DFT results

formula  system  theory  remark  modification-induced vacuum level shift, measured against the potential deep inside the slab [eV]
Cl-exchanged Ge(100)-(2×1):H (one H per dimer atom) with 6.3 H per nm² converted to Cl  1.28 nm² slab cell  HSE06//r2SCAN+rVV10  r2SCAN+rVV10 missed its lab check on level shifts  1.67